| Compound | Space group | Functional | Result |
|---|---|---|---|
| MgMnP2O7 | P21/c | r²SCAN+U | Mn 3d orbital occupancy per atom 5.2; occupied Mn 3d band center relative to the valence band maximum -2.02 eV; P 3p orbital occupancy per atom 1.1; occupied P 3p band center relative to the valence band maximum -6.56 eV; O 2p orbital occupancy per atom 5.1; occupied O 2p band center relative to the valence band maximum -4.15 eV |
| Ag₂Cs₃Br₆ | I4/mmm | r²SCAN+rVV10 | Cs 5p orbital occupancy per atom 6.0; occupied Cs 5p band center relative to the Fermi level -7.05 eV; Ag 4d orbital occupancy per atom 9.7; occupied Ag 4d band center relative to the Fermi level -3.07 eV; Br 4p orbital occupancy per atom 5.6; occupied Br 4p band center relative to the Fermi level -1.74 eV |
| Ge2Br3Cl | C2/m | r²SCAN+rVV10 | Ge 4s orbital occupancy per atom 1.9; occupied Ge 4s band center relative to the valence band maximum -6.11 eV; Ge 4p orbital occupancy per atom 1.6; Br 4p orbital occupancy per atom 5.2; occupied Br 4p band center relative to the valence band maximum -2.37 eV; Cl 3p orbital occupancy per atom 5.3 |
| InCo | P6/mmm | DFT-r2SCAN | Co 3d orbital occupancy per atom 7.8; occupied Co 3d band center relative to the Fermi level -2.59 eV; In 5s orbital occupancy per atom 1.2; occupied In 5s band center relative to the Fermi level -5.89 eV; In 5p orbital occupancy per atom 2.2; occupied In 5p band center relative to the Fermi level -3.39 eV |